CuNi2Ti3(PO4)6 [#1] by r2SCAN+U shifted to the HSE06 gap => optical absorption edge at 1 μm⁻¹ (direct transitions only) 4.22 eV, calculated onset–gap separation (E_onset − E_gap) 0.80 eV, optical absorption edge at 10 μm⁻¹ (direct transitions only) 5.51 eV, optical absorption coefficient for vertical transitions at a wavelength of 589 nm 0.00 per μm, theoretical maximum power conversion efficiency of a 0.5 μm thick solar cell from direct absorption 0.1 %
SrCuGaGe2 [I-4m2] by r²SCAN => volume-normalised absorption cross-section of a small spherical particle in water over 400–700 nm 12 μm²/μm³, volume-normalised absorption cross-section of a small spherical particle in water over 700–1350 nm 6.2 μm²/μm³
FeIr2 [#139] by r²SCAN => resistivity × MFP, worst axis 11.3 ×10⁻¹⁶ Ω m²
La3Ni2PtSn3 [#189] by r²SCAN => Im ε_inter at ħω = 0.5 eV 15, Im ε_inter at ħω = 0.75 eV 16, Im ε_inter at ħω = 1 eV 25, Im ε_inter at ħω = 1.25 eV 29, Im ε_inter at ħω = 1.5 eV 30, Im ε_inter at ħω = 2 eV 24
Sr2NiGa2 [C2/m] by r²SCAN => real permittivity ε′ at 633 nm -6.1, imaginary part of the dielectric function at 633 nm 14
Sc2PdAu [#225] by r²SCAN => incompressibility 120 GPa
RbTlBeCl4 [#11] by r2SCAN+rVV10 shifted to the HSE06 gap => optical absorption edge at 1 μm⁻¹ (direct transitions only) 5.85 eV, calculated onset–gap separation (E_onset − E_gap) 0.14 eV, optical absorption edge at 10 μm⁻¹ (direct transitions only) 5.95 eV, optical absorption coefficient for vertical transitions at a wavelength of 589 nm 0.00 per μm, theoretical maximum power conversion efficiency of a 0.5 μm thick solar cell from direct absorption 0.0 %
Nb3RuB7 [#63] by r²SCAN => mean Bader charge on niobium atoms 1.43 e, mean Bader charge on ruthenium atoms -0.07 e, mean Bader charge on boron atoms -0.60 e